DFT results

## Sc5Hf3C8 (R-3m)
DFT-r2SCAN results
volume per atom: 12.7 Å3/atom

## GaCdAsSe (R3m)
DFT-PBEsol results
volume per atom: 25.2 Å3/atom

## Ba3As2S8 (P-3m1), -0.75% biaxial strain in the (0001) plane
DFT-r2SCAN results
volume per atom: 26.7 Å3/atom

## Al8Pt3Pd3 (P2/m)
DFT-r2SCAN results
volume per atom: 16.3 Å3/atom

## Al3Cu4Ta (P4/mmm)
DFT-HSE06 results
volume per atom: 13.6 Å3/atom

## PtNiFe2 (P4/mmm)
DFT-r2SCAN results
volume per atom: 12.7 Å3/atom

## Ba2FePbO6 (Fm-3m)
PET-OMat-S (machine-learned potential) results
remark: not the ground state
volume per atom: 14.7 Å3/atom

## TbNaS2 (R-3m)
rMS-RPBEl results
volume per atom: 23.8 Å3/atom